Relaxed structures from a DFT study of these cases:
- an N dangling bond (backed by three Si) with S in place of the N near the interface of Si3N4 on Si(111)
- an N dangling bond (backed by three Si) near the interface of Si3N4 on Si(111)

They can include metastable forms and reference structures, such as a clean host or a free molecule. Learned potentials proposed many of the starting structures, and made any amorphous part.

A periodic cell (H24N82SSi172), relaxed in r2SCAN:
279
Lattice="11.5491 0 0 0 13.3358 0 -0.9832 0.6514 26.3475" pbc="T T T"
Si 1.601 3.398 0.493
Si 7.417 6.513 0.477
Si 11.132 6.69 0.487
Si 3.612 6.934 0.574
Si 11.212 0.318 0.733
Si 5.262 3.605 0.718
Si 1.789 10.19 0.656
Si 5.679 10.224 0.738
Si 3.478 0.196 0.773
Si 9.314 10.245 0.93
Si 9.332 3.393 1.005
Si 7.481 0.19 1.153
Si 1.639 5.697 1.184
Si 11.315 9.012 1.256
Si 7.468 8.863 1.393
Si 5.432 5.767 1.54
Si 3.681 9.107 1.463
Si 1.564 12.401 1.493
Si 3.471 2.389 1.577
Si 7.25 2.482 1.613
Si 9.315 5.671 1.609
Si 5.454 12.422 1.562
Si 11.315 2.418 1.719
Si 9.425 12.426 1.806
Si 1.673 5.695 3.667
Si 11.325 9.018 3.713
Si 7.45 8.988 3.793
Si 3.637 9.059 3.819
Si 3.554 2.393 3.92
Si 7.385 2.424 3.948
Si 9.352 5.717 3.941
Si 5.511 5.752 3.897
Si 1.629 12.399 3.864
Si 5.483 12.419 3.898
Si 11.305 2.386 4.026
Si 9.427 12.395 4.084
Si 1.692 7.91 4.533
Si 3.565 4.623 4.636
Si 9.4 7.956 4.621
Si 3.571 11.277 4.614
Si 7.422 11.254 4.6
Si 1.668 1.258 4.747
Si 5.483 1.295 4.717
Si 9.33 1.308 4.749
Si 7.417 4.629 4.719
Si 11.319 4.633 4.653
Si 5.526 7.961 4.676
Si 11.332 11.211 4.685
Si 1.7 7.911 6.925
Si -0.249 4.608 7.016
Si 3.594 4.601 7.02
Si 9.385 7.943 6.981
Si 5.524 7.959 7.024
Si -0.227 11.269 7.022
Si 3.598 11.277 6.955
Si 7.419 11.279 6.971
Si 1.683 1.269 7.09
Si 5.517 1.29 7.063
Si 9.343 1.282 7.095
Si 7.447 4.617 7.058
Si -0.228 6.828 7.75
Si 1.697 10.143 7.715
Si 9.357 10.175 7.71
Si 1.66 3.508 7.845
Si 3.612 6.812 7.791
Si 7.442 6.844 7.788
Si 5.507 10.187 7.796
Si -0.258 13.509 7.84
Si 3.615 13.469 7.802
Si 5.535 3.513 7.863
Si 9.364 3.496 7.86
Si 7.411 13.488 7.865
Si 1.704 10.175 10.036
Si 9.361 10.175 10.03
Si -0.218 6.813 10.093
Si 7.427 6.827 10.133
Si 3.643 13.457 10.134
Si 1.658 3.511 10.217
Si 5.579 3.506 10.247
Si 9.356 3.469 10.233
Si 3.644 6.784 10.154
Si 5.514 10.187 10.158
Si -0.245 13.542 10.208
Si 7.411 13.478 10.257
Si -0.24 9.073 10.7
Si 3.622 2.353 10.829
Si 9.368 5.731 10.847
Si 3.577 9.022 10.823
Si 7.459 9.06 10.84
Si 1.704 12.388 10.875
Si 9.382 12.36 10.881
Si 1.703 5.75 10.984
Si -0.268 2.433 11.106
Si 5.561 5.72 11.1
Si 5.487 12.356 11.116
Si 7.456 2.34 11.16
Si -0.253 9.072 12.984
Si 3.62 2.341 13.124
Si 3.516 9.046 13.132
Si 9.377 5.78 13.159
Si 7.426 9.069 13.16
Si 9.397 12.336 13.203
Si 1.69 12.441 13.212
Si 1.81 5.8 13.361
Si -0.28 2.554 13.535
Si 5.611 5.728 13.543
Si 7.479 2.292 13.636
Si 5.424 12.31 13.557
Si 9.395 8.017 13.849
Si -0.184 11.242 13.88
Si 1.679 1.355 14.023
Si 1.572 8.059 14.031
Si 5.46 8.082 14.001
Si 7.473 11.234 14.028
Si 3.661 4.472 14.077
Si -0.213 5.012 14.144
Si 3.413 11.117 14.168
Si 9.548 1.058 14.29
Si 5.326 1.205 14.338
Si 7.648 4.641 14.308
H 7.66 11.033 15.499
N 9.732 8.18 15.57
N 5.403 8.686 15.627
N 0.155 11.205 15.623
N 1.954 1.457 15.735
N 3.532 3.885 15.685
H 7.106 2.153 15.798
N -0.49 5.837 15.757
N 1.097 8.424 15.755
N 3.027 10.456 15.811
H 9.459 9.093 15.927
N 9.857 13.576 15.852
N 8.11 4.798 16
N 4.778 1.233 16.067
H 6.147 8.33 16.223
Si 3.342 2.248 16.308
Si -0.345 7.588 16.256
Si 1.356 10.102 16.31
H 1.541 0.774 16.376
H -0.309 3.094 16.638
Si 9.76 4.968 16.558
Si 4.323 9.569 16.628
Si -0.577 12.386 16.653
N 7.148 2.267 16.811
N 10.271 3.341 16.809
Si 7.106 3.966 17.246
Si 8.776 13.361 17.195
Si 4.028 4.408 17.273
N 7.051 13.019 17.263
Si 5.944 1.16 17.376
N 5.634 4.653 17.488
H 3.248 7.623 17.516
H 8.202 7.901 17.507
H 3.531 12.437 17.573
H 1.988 5.415 17.678
N 5.236 10.567 17.682
N 9.677 11.908 17.668
N 0.657 13.053 17.719
N 3.682 8.501 17.796
N 3.261 2.883 17.886
N 2.928 5.533 18.042
N -0.627 8.158 17.968
N 1.026 10.4 18.011
Si 6.622 11.514 18.04
N 9.642 5.787 18.051
H 0.31 0.552 18.187
Si 9.365 7.417 18.242
Si 9.629 2.73 18.271
N 9.382 1.053 18.429
N 3.232 12.168 18.506
N 8.163 3.649 18.638
N 7.856 10.371 18.559
Si 1.567 11.939 18.701
H 10.091 5.367 18.856
N 5.125 1.437 19.018
Si 0.114 9.337 19.022
H 0.149 3.529 19.145
Si 4.46 11.16 19.176
Si 9.263 11.223 19.151
Si 4.442 8.382 19.312
N -0.619 2.931 19.419
N 6.148 8.117 19.406
H 7.333 1.076 19.545
Si 3.742 2.55 19.452
N 5.888 12.078 19.478
Si 7.323 9.297 19.727
Si 3.066 5.572 19.755
Si 8.696 0.676 19.942
H 1.644 1.632 19.923
N 10.386 10.182 20.002
Si 7.758 4.192 20.18
N 3.72 7.116 20.157
Si 5.581 13.588 20.173
N 4.032 4.142 20.288
N 6.533 5.399 20.313
S 8.814 7.679 20.291
N 1.199 9.001 20.349
N 4.134 9.819 20.272
N 8.603 12.339 20.322
N 1.507 11.975 20.434
N 2.421 1.967 20.488
N 1.522 6.114 20.548
Si 6.718 6.99 20.549
Si 2.21 7.69 20.842
N 9.253 4.538 20.944
Si 10.358 3.182 20.995
N 9.168 1.827 21.155
N 6.757 3.228 21.238
Si 5.469 4.38 21.251
N 7.146 9.976 21.256
N 4.371 12.959 21.272
Si 1.351 10.496 21.366
N 6.574 0.648 21.569
Si 2.763 12.517 21.618
Si 7.741 11.578 21.738
N 0.317 3.926 21.788
Si 10.206 10.081 21.799
Si 0.655 5.586 21.922
Si 7.609 1.96 21.976
Si 3.764 9.665 22.053
Si 2.05 1.962 22.205
N 6.417 7.374 22.205
N 2.728 10.945 22.335
N 2.737 8.264 22.387
Si 9.406 5.06 22.533
N 0.148 10.428 22.519
N -0.842 6.208 22.566
Si 6.575 9.001 22.596
N 9.122 11.173 22.605
Si 5.485 13.148 22.58
N 9.614 8.728 22.846
N 2.406 13.679 22.766
N 5.16 4.974 22.891
N 6.545 11.929 23.049
H 2.617 5.514 23.093
N 5.06 9.601 23.107
N 0.576 1.925 23.189
N 3.309 2.698 23.247
N 8.03 5.54 23.328
N 1.693 5.898 23.293
N 9.927 3.63 23.412
Si 6.417 6.112 23.426
Si 0.074 3.531 23.49
N 7.796 1.912 23.674
Si 10.48 7.486 23.687
Si 1.976 7.558 23.79
Si 8.907 9.961 23.835
Si 3.278 1.079 24.026
Si 4.361 3.849 24.019
N 4.945 13.923 24.012
N 7.281 9.565 24.118
Si 5.943 10.696 24.107
N 0.428 8.219 24.164
Si 0.195 9.962 24.186
Si 6.34 1.535 24.567
Si 9.105 2.681 24.591
Si 0.57 1.714 24.898
N 5.58 2.989 24.89
N 10.187 10.239 24.934
Si 8.337 5.714 25.014
H 3.916 7.985 24.978
H 2.07 11.166 24.981
N 0.618 3.495 25.162
H 6.26 3.669 25.227
N 6.708 6.449 25.18
N 9.669 6.877 25.156
N 2.972 7.67 25.181
H 3.309 5.546 25.335
N 1.155 10.841 25.269
H 10.171 11.176 25.319
H 4.936 12.295 25.255
N 2.147 0.999 25.383
N 10.334 1.474 25.352
N 3.841 4.687 25.407
N 5.049 11.292 25.408
N 8.519 4.044 25.602
H 7.651 13.326 25.602
H 8.131 11.297 25.845
N 7.053 0.764 25.865

A periodic cell (H24N82SSi172), relaxed in r2SCAN:
279
Lattice="11.5491 0 0 0 13.3358 0 -0.9832 0.6514 26.3475" pbc="T T T"
Si 1.602 3.404 0.481
Si 7.421 6.506 0.486
Si 11.142 6.685 0.495
Si 3.626 6.935 0.587
Si 1.797 10.19 0.648
Si 11.212 0.321 0.721
Si 5.262 3.596 0.742
Si 5.703 10.23 0.737
Si 3.474 0.196 0.769
Si 9.325 10.24 0.928
Si 9.337 3.396 0.986
Si 7.486 0.184 1.149
Si 1.649 5.697 1.188
Si 11.326 9.009 1.255
Si 7.479 8.859 1.4
Si 3.695 9.115 1.456
Si 1.562 12.4 1.486
Si 3.464 2.386 1.581
Si 7.26 2.478 1.61
Si 9.322 5.667 1.611
Si 5.44 5.762 1.554
Si 5.454 12.426 1.56
Si 11.318 2.421 1.706
Si 9.431 12.424 1.801
Si 1.679 5.697 3.671
Si 11.332 9.02 3.713
Si 7.457 8.989 3.797
Si 3.643 9.065 3.814
Si 3.552 2.393 3.923
Si 7.392 2.426 3.946
Si 9.357 5.718 3.943
Si 5.516 5.753 3.908
Si 1.631 12.401 3.859
Si 5.486 12.424 3.895
Si 11.307 2.39 4.017
Si 9.432 12.397 4.08
Si 1.7 7.913 4.532
Si 3.569 4.623 4.642
Si 9.406 7.958 4.622
Si 3.574 11.281 4.61
Si 7.426 11.258 4.597
Si 1.666 1.259 4.746
Si 5.487 1.299 4.715
Si 9.335 1.31 4.747
Si 7.423 4.63 4.723
Si 11.324 4.634 4.654
Si 5.53 7.965 4.677
Si 11.336 11.213 4.685
Si 1.706 7.915 6.925
Si -0.245 4.611 7.018
Si 3.596 4.604 7.026
Si 9.389 7.947 6.983
Si 5.527 7.964 7.025
Si -0.224 11.273 7.023
Si 3.602 11.283 6.952
Si 7.423 11.286 6.968
Si 1.683 1.273 7.089
Si 5.52 1.296 7.063
Si 9.347 1.287 7.093
Si 7.451 4.621 7.062
Si 1.703 10.149 7.71
Si 9.359 10.181 7.708
Si 1.662 3.511 7.848
Si -0.224 6.831 7.75
Si 3.616 6.815 7.795
Si 7.445 6.848 7.789
Si 5.511 10.194 7.793
Si -0.256 13.513 7.841
Si 3.618 13.475 7.8
Si 5.539 3.518 7.869
Si 9.368 3.5 7.863
Si 7.414 13.494 7.864
Si 1.71 10.182 10.03
Si 9.361 10.182 10.029
Si -0.217 6.818 10.094
Si 7.428 6.833 10.136
Si 3.644 13.465 10.133
Si 1.658 3.515 10.221
Si 9.358 3.474 10.237
Si 3.647 6.788 10.159
Si 5.518 10.195 10.154
Si -0.245 13.549 10.209
Si 5.582 3.513 10.254
Si 7.414 13.487 10.258
Si -0.236 9.082 10.687
Si 3.623 2.36 10.833
Si 3.584 9.029 10.819
Si 7.459 9.066 10.841
Si 9.368 5.737 10.851
Si 1.705 12.395 10.871
Si 9.383 12.367 10.883
Si 1.703 5.755 10.985
Si -0.268 2.438 11.114
Si 5.564 5.728 11.111
Si 5.489 12.365 11.112
Si 7.458 2.348 11.17
Si -0.248 9.085 12.967
Si 3.62 2.349 13.129
Si 3.525 9.059 13.127
Si 9.376 5.794 13.163
Si 7.428 9.078 13.162
Si 9.397 12.346 13.205
Si 1.688 12.45 13.207
Si 1.807 5.806 13.361
Si -0.285 2.562 13.545
Si 5.616 5.736 13.561
Si 5.429 12.324 13.552
Si 7.481 2.307 13.651
Si 9.404 8.035 13.841
Si -0.184 11.249 13.878
Si 1.676 1.362 14.022
Si 1.579 8.072 14.011
Si 5.463 8.093 14.012
Si 7.474 11.243 14.026
Si 3.66 4.481 14.08
Si -0.22 5.023 14.151
Si 3.418 11.134 14.155
Si 9.543 1.063 14.305
Si 5.329 1.216 14.341
Si 7.66 4.657 14.334
N 9.758 8.206 15.546
H 7.656 11.041 15.497
N 5.398 8.706 15.639
N 0.153 11.211 15.623
N 1.952 1.454 15.735
N 3.522 3.888 15.689
N 1.116 8.437 15.729
H 7.15 2.131 15.832
N -0.491 5.845 15.757
N 3.031 10.485 15.803
H 9.447 9.089 15.94
N 9.838 13.567 15.863
N 8.123 4.804 16.028
N 4.776 1.232 16.071
Si -0.33 7.606 16.242
H 6.163 8.383 16.229
Si 3.337 2.247 16.308
Si 1.36 10.111 16.298
H 1.533 0.773 16.374
Si 9.788 4.963 16.596
Si 4.301 9.583 16.622
H -0.337 3.048 16.673
Si -0.591 12.381 16.657
N 7.141 2.26 16.844
N 10.24 3.309 16.808
Si 8.758 13.338 17.21
Si 7.098 3.974 17.252
Si 4.026 4.405 17.271
N 7.036 12.978 17.287
Si 5.939 1.135 17.382
N 5.626 4.664 17.49
H 3.223 7.597 17.489
H 8.337 7.848 17.518
H 3.542 12.454 17.571
H 2 5.448 17.747
N 5.217 10.52 17.74
N 9.667 11.893 17.674
N 0.644 13.054 17.72
N 3.603 8.499 17.767
N 3.251 2.886 17.888
N -0.561 8.156 17.939
N 1.058 10.404 18.005
N 2.957 5.549 18.074
N 9.812 5.758 18.099
Si 6.642 11.451 18.093
H 0.3 0.554 18.188
Si 9.585 2.729 18.283
Si 9.464 7.381 18.331
N 9.346 1.049 18.441
N 3.237 12.199 18.506
N 7.868 10.3 18.607
N 8.135 3.705 18.657
Si 1.57 11.949 18.693
N 5.108 1.415 19.016
H 9.8 5.238 18.963
Si 0.159 9.319 19.005
H 0.053 3.604 19.142
Si 4.454 8.497 19.216
Si 4.451 11.196 19.207
Si 9.275 11.181 19.154
Si 3.723 2.505 19.446
N -0.649 2.929 19.421
N 6.112 8.12 19.401
N 5.901 12.062 19.509
H 7.315 1.031 19.562
Si 3.132 5.515 19.773
Si 7.434 9.12 19.761
H 1.572 1.738 19.915
Si 8.689 0.647 19.958
N 10.459 10.195 19.993
Si 7.708 4.292 20.19
N 3.978 7.056 20.197
Si 5.592 13.587 20.18
N 4.023 4.08 20.316
S 8.893 7.632 20.302
N 1.268 8.971 20.338
N 4.095 9.836 20.276
N 8.598 12.306 20.323
N 6.414 5.43 20.383
N 1.516 11.969 20.427
N 2.397 1.922 20.481
N 1.662 6.128 20.575
Si 5.833 6.951 20.603
N 9.236 4.558 20.932
Si 2.299 7.702 20.879
Si 10.326 3.184 21
N 9.166 1.808 21.162
N 6.789 3.241 21.239
Si 5.456 4.298 21.299
N 7.162 9.896 21.256
N 4.37 12.929 21.271
Si 1.351 10.495 21.352
N 6.531 0.694 21.581
Si 2.756 12.518 21.616
Si 7.759 11.499 21.718
N 0.333 3.938 21.762
Si 10.218 10.012 21.778
Si 0.699 5.588 21.92
Si 7.614 1.961 21.977
Si 3.772 9.706 22.075
Si 2.04 1.946 22.202
N 6.2 7.368 22.247
N 2.705 10.95 22.349
N 2.817 8.252 22.405
Si 9.401 5.099 22.51
N 0.157 10.373 22.504
N -0.801 6.199 22.569
Si 6.553 8.98 22.598
N 9.144 11.115 22.583
Si 5.494 13.131 22.577
N 2.395 13.669 22.769
N 5.145 4.921 22.922
N 9.638 8.685 22.862
N 6.593 11.933 23.027
H 2.66 5.515 23.093
N 5.069 9.673 23.106
N 0.564 1.931 23.175
N 3.306 2.676 23.248
N 8.03 5.601 23.308
N 1.736 5.899 23.291
N 9.916 3.638 23.37
Si 6.387 6.102 23.435
Si 0.068 3.541 23.467
N 7.789 1.918 23.676
Si 10.514 7.467 23.701
Si 2.014 7.55 23.806
Si 8.923 9.921 23.825
Si 3.275 1.06 24.026
Si 4.343 3.816 24.05
N 4.941 13.893 24.013
N 7.29 9.536 24.114
Si 5.989 10.714 24.107
N 0.464 8.205 24.172
Si 0.207 9.947 24.18
Si 6.339 1.514 24.567
Si 9.104 2.692 24.572
Si 0.563 1.726 24.887
N 5.562 2.953 24.916
N 10.198 10.219 24.929
Si 8.338 5.729 25.003
H 3.955 7.965 24.999
H 2.07 11.173 24.969
N 0.61 3.509 25.143
N 6.704 6.439 25.189
N 9.688 6.868 25.163
N 3.004 7.664 25.195
N 10.332 1.486 25.34
H 6.238 3.638 25.252
N 1.159 10.842 25.259
H 10.177 11.158 25.308
H 4.975 12.306 25.259
N 2.137 1.004 25.379
N 3.828 4.664 25.431
H 3.301 5.525 25.354
N 5.112 11.307 25.421
N 8.524 4.056 25.579
H 7.666 13.315 25.604
H 8.143 11.285 25.84
N 7.054 0.743 25.861

A periodic cell (H24N82SSi172), relaxed in HSE06:
279
Lattice="11.5491 0 0 0 13.3358 0 -0.9832 0.6514 26.3475" pbc="T T T"
Si 1.604 3.397 0.493
Si 7.427 6.505 0.477
Si 11.138 6.687 0.485
Si 3.611 6.928 0.572
Si 1.784 10.185 0.649
Si 11.218 0.318 0.726
Si 5.272 3.602 0.716
Si 5.684 10.22 0.734
Si 3.48 0.194 0.77
Si 9.315 10.241 0.93
Si 9.341 3.389 0.999
Si 7.483 0.189 1.153
Si 1.641 5.693 1.192
Si 11.314 9.007 1.252
Si 7.472 8.855 1.395
Si 5.436 5.764 1.538
Si 3.682 9.105 1.456
Si 1.566 12.398 1.488
Si 3.476 2.388 1.573
Si 7.257 2.482 1.611
Si 9.323 5.666 1.607
Si 5.457 12.417 1.561
Si 11.323 2.415 1.716
Si 9.429 12.427 1.799
Si 1.674 5.694 3.669
Si 11.327 9.017 3.709
Si 7.451 8.985 3.792
Si 3.637 9.058 3.814
Si 3.556 2.392 3.916
Si 7.389 2.423 3.946
Si 9.354 5.715 3.94
Si 5.513 5.751 3.895
Si 1.63 12.398 3.859
Si 5.484 12.417 3.896
Si 11.307 2.385 4.024
Si 9.43 12.394 4.079
Si 1.693 7.909 4.532
Si 3.567 4.622 4.636
Si 9.402 7.954 4.619
Si 3.571 11.275 4.612
Si 7.424 11.252 4.595
Si 1.671 1.257 4.744
Si 5.485 1.294 4.714
Si 9.332 1.306 4.747
Si 7.418 4.628 4.718
Si 11.321 4.631 4.654
Si 5.526 7.96 4.674
Si 11.334 11.209 4.682
Si 1.7 7.911 6.924
Si -0.248 4.607 7.017
Si 3.594 4.6 7.019
Si 9.386 7.942 6.98
Si 5.522 7.958 7.023
Si -0.227 11.269 7.02
Si 3.597 11.276 6.954
Si 7.419 11.278 6.967
Si 1.683 1.27 7.087
Si 5.517 1.29 7.061
Si 9.344 1.281 7.092
Si 7.448 4.616 7.058
Si -0.228 6.827 7.75
Si 1.696 10.143 7.714
Si 9.357 10.175 7.707
Si 1.661 3.507 7.846
Si 3.611 6.811 7.79
Si 7.442 6.844 7.785
Si 5.506 10.187 7.794
Si -0.257 13.509 7.838
Si 3.615 13.469 7.799
Si 5.535 3.512 7.862
Si 9.365 3.495 7.86
Si 7.411 13.486 7.862
Si 1.701 10.175 10.036
Si 9.359 10.176 10.029
Si -0.22 6.813 10.094
Si 7.425 6.827 10.13
Si 3.64 13.459 10.132
Si 1.657 3.51 10.22
Si 5.578 3.505 10.246
Si 9.355 3.467 10.233
Si 3.641 6.783 10.154
Si 5.511 10.187 10.156
Si -0.245 13.543 10.206
Si 7.409 13.476 10.253
Si -0.244 9.073 10.701
Si 3.621 2.354 10.834
Si 9.366 5.731 10.845
Si 3.575 9.022 10.821
Si 7.457 9.06 10.837
Si 1.702 12.388 10.876
Si 9.383 12.362 10.879
Si 1.7 5.75 10.986
Si -0.269 2.432 11.111
Si 5.559 5.721 11.098
Si 5.482 12.358 11.111
Si 7.455 2.337 11.157
Si -0.26 9.073 12.986
Si 3.623 2.348 13.131
Si 3.51 9.046 13.131
Si 9.373 5.778 13.159
Si 7.422 9.071 13.158
Si 9.396 12.339 13.201
Si 1.686 12.443 13.213
Si 1.805 5.799 13.364
Si -0.28 2.554 13.542
Si 5.611 5.731 13.539
Si 5.416 12.315 13.547
Si 7.479 2.287 13.63
Si 9.39 8.014 13.852
Si -0.187 11.244 13.883
Si 1.686 1.358 14.029
Si 1.564 8.06 14.031
Si 5.456 8.087 13.999
Si 7.466 11.241 14.014
Si 3.662 4.478 14.082
Si -0.221 5.011 14.147
Si 3.408 11.114 14.167
Si 9.546 1.055 14.296
Si 5.33 1.209 14.341
Si 7.645 4.633 14.303
H 7.646 11.051 15.485
N 9.722 8.171 15.573
N 5.399 8.694 15.622
N 0.151 11.207 15.623
N 1.972 1.455 15.735
N 3.544 3.889 15.689
N 1.087 8.425 15.748
H 7.122 2.139 15.809
N -0.5 5.836 15.755
N 3.024 10.454 15.808
H 9.456 9.086 15.924
N 9.846 13.569 15.855
N 8.11 4.779 15.989
N 4.793 1.24 16.068
H 6.146 8.343 16.214
Si 3.357 2.252 16.305
Si -0.351 7.585 16.253
Si 1.35 10.102 16.305
H 1.547 0.788 16.382
Si 9.75 4.97 16.56
Si 4.321 9.571 16.629
H -0.3 3.119 16.66
Si -0.583 12.383 16.658
N 7.165 2.254 16.819
N 10.279 3.353 16.829
Si 7.116 3.955 17.246
Si 8.771 13.365 17.205
Si 4.041 4.404 17.279
N 7.048 13.019 17.277
Si 5.95 1.16 17.384
N 5.646 4.637 17.489
H 3.261 7.619 17.521
H 8.197 7.96 17.509
H 3.529 12.425 17.576
H 2.008 5.422 17.682
N 5.233 10.566 17.69
N 9.671 11.912 17.674
N 0.653 13.05 17.719
N 3.688 8.5 17.795
N 3.275 2.884 17.886
N 2.947 5.533 18.047
N 9.613 5.81 18.038
N -0.628 8.163 17.962
N 1.02 10.4 18.006
Si 6.62 11.515 18.051
H 0.297 0.537 18.197
Si 9.357 7.443 18.226
Si 9.632 2.73 18.284
N 9.383 1.053 18.438
N 3.227 12.159 18.506
N 8.172 3.653 18.64
N 7.853 10.375 18.562
Si 1.562 11.935 18.7
H 9.986 5.372 18.869
N 5.128 1.436 19.021
Si 0.112 9.339 19.018
H 0.129 3.547 19.16
Si 4.455 11.158 19.182
Si 9.258 11.226 19.156
Si 4.444 8.389 19.313
N -0.619 2.925 19.433
N 6.148 8.117 19.414
H 7.327 1.088 19.542
Si 3.753 2.556 19.453
N 5.882 12.074 19.486
Si 7.323 9.298 19.727
Si 3.078 5.576 19.759
Si 8.686 0.677 19.946
H 1.636 1.703 19.925
N 10.382 10.179 20
Si 7.761 4.188 20.183
N 3.72 7.125 20.159
Si 5.577 13.586 20.175
N 4.044 4.149 20.289
N 6.543 5.4 20.323
S 8.811 7.689 20.282
N 1.197 9.001 20.343
N 4.128 9.819 20.275
N 8.596 12.339 20.326
N 1.507 11.97 20.433
N 2.431 1.979 20.493
N 1.535 6.114 20.553
Si 6.723 6.992 20.555
Si 2.212 7.694 20.841
N 9.256 4.54 20.943
Si 10.354 3.18 21.007
N 9.164 1.828 21.157
N 6.758 3.227 21.236
Si 5.477 4.384 21.255
N 7.145 9.973 21.255
N 4.37 12.96 21.273
Si 1.348 10.491 21.362
N 6.574 0.648 21.567
Si 2.76 12.518 21.614
Si 7.737 11.573 21.736
N 0.314 3.929 21.79
Si 10.202 10.074 21.795
Si 0.657 5.587 21.919
Si 7.607 1.96 21.977
Si 3.758 9.666 22.049
Si 2.062 1.968 22.208
N 6.425 7.371 22.21
N 2.722 10.947 22.331
N 2.724 8.273 22.388
Si 9.414 5.059 22.532
N 0.143 10.422 22.515
N -0.84 6.207 22.565
Si 6.573 9.001 22.591
N 9.12 11.165 22.6
Si 5.485 13.149 22.578
N 9.614 8.724 22.842
N 2.414 13.686 22.763
N 5.176 4.967 22.898
N 6.542 11.926 23.04
H 2.61 5.512 23.103
N 5.057 9.601 23.099
N 0.591 1.935 23.19
N 3.318 2.699 23.256
N 8.043 5.54 23.332
N 1.688 5.899 23.291
N 9.929 3.62 23.4
Si 6.431 6.108 23.429
Si 0.078 3.536 23.489
N 7.796 1.911 23.675
Si 10.476 7.483 23.687
Si 1.966 7.555 23.788
Si 8.902 9.957 23.827
Si 3.283 1.083 24.026
Si 4.376 3.846 24.026
N 4.949 13.92 24.012
N 7.276 9.565 24.11
Si 5.941 10.694 24.098
N 0.42 8.216 24.163
Si 0.178 9.954 24.181
Si 6.345 1.53 24.569
Si 9.113 2.677 24.589
Si 0.58 1.726 24.898
N 5.582 2.979 24.904
N 10.174 10.226 24.936
Si 8.348 5.71 25.017
H 3.893 8.005 24.974
H 2.04 11.174 24.966
N 0.617 3.502 25.162
H 6.262 3.657 25.244
N 6.723 6.446 25.182
N 9.675 6.873 25.159
N 2.964 7.656 25.18
H 3.366 5.572 25.334
N 1.138 10.832 25.266
H 10.16 11.159 25.325
H 4.94 12.287 25.252
N 2.151 1.004 25.383
N 10.344 1.48 25.351
N 3.863 4.693 25.41
N 5.058 11.286 25.408
N 8.532 4.041 25.599
H 7.647 13.317 25.609
H 8.13 11.287 25.844
N 7.056 0.76 25.867
